First-principles data

[PBE] LaYO₃ (112̄0) (P3m1), thickness t = 5.7 Å (remark: doubtful: it includes the strain energy of another functional's geometry): E_surf = 1.14 J/m²
[PBE] B20 CoGe (001), thickness t = 4.6 Å: E_surf = 1.24 J/m²
[PBE] NbP (110) (I4₁md), thickness t = 7.1 Å: E_surf = 2.18 J/m²
[LDA] HfTi (100) (C2), thickness t = 6.6 Å (remark: doubtful: it includes the strain energy of another functional's geometry): E_surf = 2.50 J/m²
[PBEsol] TiVO₄ (100) (Cmmm), thickness t = 6.4 Å: E_surf = 0.34 J/m²
[PBEsol] hexagonal close-packed Ti (0001), thickness t = 18.6 Å (remark: doubtful: it includes the strain energy of another functional's geometry): E_surf = 2.26 J/m²; vs experimental value: Ti (P63/mmc): mean surface energy 1.7 J/m²
[MACE-MPA-0 (machine-learned potential)] SiC (101̄0) (P6₃/mmc), thickness t = 7.5 Å: E_surf = 1.65 J/m²; vs experimental value: SiC (phase not stated): mean surface energy 2.8 J/m² (ceramic)
[WC] L11 PtCu (101̄0) (R3̄m), thickness t = 6.3 Å (remark: doubtful: it includes the strain energy of another functional's geometry): E_surf = 2.14 J/m²
[PBE] InGa2Al2Sb5 (R3m), (11-20) surface, 4.5 Å film: E_surf = 0.36 J/m²
[vdW-DF-C09] LaTaO₄ (010) (Cmc2₁), thickness t = 7.5 Å (remark: doubtful: it includes the strain energy of another functional's geometry): E_surf = 0.97 J/m²
[MACE-MPA-0 (machine-learned potential)] CoCu2 (Fm-3m), (110) surface, 3.9 Å film: E_surf = 0.98 J/m²
[PBEsol] Mg₄ZnO₅ (100) (C2/m), thickness t = 17.2 Å: E_surf = 3.08 J/m²
[MACE-MPA-0 (machine-learned potential)] Fe2CoNiB2 (Fmm2), (110) surface, 3.6 Å film: E_surf = 2.49 J/m²
[r²SCAN] LuScPt2Bi2 (R3m), (11-20) surface, 7.0 Å film (remark: doubtful: it includes the strain energy of another functional's geometry): E_surf = 1.15 J/m²
[r2SCAN+SOC] α′-Ag₃In (111) (Pm3̄m), thickness t = 4.9 Å (remark: doubtful: it includes the strain energy of another functional's geometry): E_surf = 0.72 J/m²
[PBE] TlI (Fm-3m), (110) surface, 15.1 Å film: E_surf = 0.11 J/m²
[PBE] FeSi-type RuGe (001), thickness t = 7.2 Å (remark: doubtful: it includes the strain energy of another functional's geometry): E_surf = 1.60 J/m²
[PBEsol] Ga₅AlN₆ (101̄0) (P31m), thickness t = 14.3 Å: E_surf = 1.88 J/m²
[PET-OMAD-S (machine-learned potential)] Sr₂HfZrN₄ (010) (C2/m), thickness t = 6.7 Å: E_surf = 1.43 J/m²
[PBE] HfSi₄C₅ (100) (I4̄), thickness t = 10.6 Å (remark: doubtful: it includes the strain energy of another functional's geometry): E_surf = 3.40 J/m²
[PBEsol] Al₂PAs (112̄0) (R3m), thickness t = 9.9 Å: E_surf = 0.89 J/m²
[LDA] ZrPtSi₂ (100) (Pmn2₁), thickness t = 6.1 Å: E_surf = 1.51 J/m²
[CHGNet 0.3.0+D3(BJ) (machine-learned potential)] Sc₂InN₃ (100) (C2/m), thickness t = 4.8 Å: E_surf = 1.70 J/m²
[PBE] HfZr₂N₃ (101̄0) (P3̄m1), thickness t = 8.3 Å (remark: doubtful: it includes the strain energy of another functional's geometry): E_surf = 2.55 J/m²